DFT results

[r2SCAN] Li2HgS2 (I4/mmm): magnetic moment = 0.0 μB/atom
[HSE06] LuAlO3 (R-3): magnetic moment = 0.0 μB/atom